Calculated properties

SbTe (P-3m1, trigonal)
functional: r2SCAN+rVV10
average volume per atom: 32.3 Å^3/atom

AlBSb2 (P-4m2, tetragonal)
functional: PBEsol
average volume per atom: 23.1 Å^3/atom

InS (indium monosulfide) (I4/mcm, tetragonal)
functional: r2SCAN
cell parameter a: 7.877 Å
cell parameter along the c axis: 6.609 Å
mass per unit volume: 4.758 g/cm^3
mean nearest-neighbour (NN) spacing: 2.697 Å
minimum distance from In to any other atom: 2.494 Å
lab value: InS (Pnnm): density 5.18 g/cm³

Y3ScRh4 (Im-3m), on the lattice of Y3ScCu4
functional: r2SCAN+SOC
electronic DOS in a window of about ±0.2 eV centered on the Fermi energy: 0.445 states/eV per atom